Computed values

Compound & Space group & System & Method & Remark & Result & experimental value \\
\hline
niobium(IV) oxychloride & Pmn2$_{1}$, #31 & gap: HSE06, wavelength: 589, thickness: 500 & r²SCAN with independent particles and HSE06's gap, where absorption reaches 1 per μm & by direct transitions alone, 0.18 eV above the indirect gap & E(α = 1 μm⁻¹) 2.08 eV & - \\
In$_{6}$MoO$_{12}$ & R$\bar{3}$, #148 & temperature: 300 & Boltzmann equation in PET-MAD, on a structure that the potential relaxed and DFT didn't & - & direction-averaged lattice thermal conductivity at room temperature from the phonon BTE with a machine-learning interatomic potential 1.92 W/m-K; MLIP-BTE lattice thermal conductivity κ$_{L}$ in the best-conducting direction at room temperature 2.44 W/m-K; smallest principal value of the MLIP-based BTE lattice thermal conductivity tensor at room temperature 1.65 W/m-K; lattice thermal conductivity anisotropy ratio κ$_{max}$/κ$_{min}$ at room temperature (BTE, machine-learned potential) 1.48; directionally averaged lattice thermal conductivity κ$_{L}$ of the isotopically pure crystal at room temperature from the phonon BTE with an ML potential 1.92 W/m-K; phonon ⟨Γ/ω⟩ at room temperature (MLIP, BTE) 6.8 % & - \\
AcGaO & I41/amd & - & r²SCAN+rVV10 & - & net spin moment 0.0 μ_B/atom & - \\
KBa$_{4}$Nb$_{3}$S$_{12}$ & P$\bar{1}$, #2 & - & r²SCAN+rVV10 & - & net spin moment 0.0 μ_B/atom & - \\
In3NbMoS4 & P3m1 & - & vdW-DF3-opt2 & - & crystallographic density D$_{x}$ 5.77 g/cc; signed distance to the hull of all other phases (positive above) 52 meV per atom; DOS at the Fermi level 0.43 per eV per atom & - \\
Ruddlesden-Popper distrontium titanate & - & - & DFT (r2SCAN) & - & electron density-of-states effective mass 1.95 m₀; lightest principal electron mass 0.45 m₀; vertical energy gap from the conduction band edge to the next band up 0.85 eV; hole DOS mass 3.58 m₀; smallest principal effective mass of holes 1.02 m₀; m$_{h}$* along the heaviest direction 2.66 m₀ & - \\
Lu$_{3}$InGe$_{4}$O$_{14}$ & R$\bar{3}$m, #166 & - & DD-r²SCANH with spin-orbit coupling & - & theoretical band gap 5.5 eV & - \\
dipotassium disilicate & C2/c, #15 & nonmagnetic calculation & DFT (r2SCAN) & - & crystallographic density D$_{x}$ 2.68 g/cc; atomisation energy per atom 5.45 eV atom⁻¹ & K2Si2O5 (amorphous): density 2.468 g/cm³ \\